Compound, Space group, Functional, Bulk modulus B [GPa]
AgGaSn2, P4/mmm, hybrid DFT (HSE06), 58
CsRbMgI₄, "I4mm, no. 107", PET-OMAD-S (machine-learned potential), 12
ordered NbCoSi₀.₇₅Ge₀.₂₅, "P4̄3m, no. 215", MACE-MPA-0 (machine-learned potential), 197
LaYRu₂Si₂, "P4mm, no. 99", hybrid DFT (HSE06), 88
Sc₄PtAu₂Zn, "R3̄m, no. 166", DFT (PBEsol), 114
V5PtC2, Immm, MACE-MPA-0 (machine-learned potential), 275
Hf₃Pt₂Ag₃, "P6̄2m, no. 189", DFT (PBEsol), 146
Ca2Ru2BC, P4mm, hybrid DFT (HSE06), 63